tantalum ruthenium phosphide TaRuP [Pnma]; PBE; magnetization M 0.0 Bohr magnetons per atom
potassium strontium zirconium fluoride KSrZr2F11 [Immm]; r2SCAN; magnetization M 0.0 Bohr magnetons per atom
iron aluminum oxide Fe3Al3O8 [R-3m]; PBE; magnetization M 0.0 Bohr magnetons per atom
gadolinium tantalum niobium carbide GdTaNb3C5 [R3m]; r2SCAN; magnetization M 0.7 Bohr magnetons per atom
potassium niobium selenide KNbSe3 [Cmc21]; r2SCAN+rVV10; magnetization M 0.0 Bohr magnetons per atom
Ti-Al compound Ti2Al [P-6m2]; r2SCAN; magnetization M 0.3 Bohr magnetons per atom
Ti-V-Re compound TiVRe2 [Fm-3m]; r2SCAN; magnetization M 0.0 Bohr magnetons per atom
Na2V2B2O9 [P-3]; r2SCAN; magnetization M 0.0 Bohr magnetons per atom